Simulation summary

We ran DFT (r2SCAN) on an orthorhombic La2Ti2O7(1 0 0) slab (Cmc2_1) (La2Ti2O7 termination above La2Ti2O7) and found that its surface energy γ is 1.19 J/m².
We ran r²SCAN+U+rVV10 on the (10-10) surface of Ni(OH)2 (P-3m1) (ending in OH over Ni) and found that its surface energy γ is 0.83 J/m².
When an orthorhombic SrCd2(1 0 1) slab (Imma) (2 Cd termination above Sr) is calculated with DFT (r2SCAN), the surface energy γ is 0.83 J/m².
We ran DFT (r2SCAN) on a tetragonal ordered Mg0.8Cd0.2S(1110) slab (I-4m2) (Mg4CdS5 termination above Mg4CdS5) and found that its surface energy γ is 0.63 J/m².
When a L10 FeNi(1 0 1) slab (FeNi termination above FeNi) is calculated with DFT (r2SCAN), the surface energy γ is 2.34 J/m².
We ran DFT (r2SCAN) on a monoclinic Na2Si2O5(1 0 -2) slab (P2_1/c) (O termination above O and Si) and found that its surface energy γ is 1.26 J/m².
When a rhombohedral Ca3Pt7Al2(01-12) slab (R-3m) (Pt2Al termination above Ca) is calculated with DFT (r2SCAN), the surface energy γ is 1.45 J/m².
We ran DFT (r2SCAN) on an orthorhombic SrSn(0 0 1) slab (Cmcm) (SrSn termination above SrSn) and found that its surface energy γ is 0.59 J/m².